Computed values

crystal  symmetry  system  functional  remark  result
Au$_{3}$In$_{2}$Sn  P2$_{1}$/m  (010)-oriented surface, d$_{slab}$ = 5.8 Å  MS-B86bl  doubtful: it includes the strain energy of another functional's geometry  surface energy 0.54 J/m²
AgAuIn$_{2}$Te$_{8}$  P$\bar{1}$  -  MACE-MPA-0 (machine-learned potential)  -  bulk modulus 28 GPa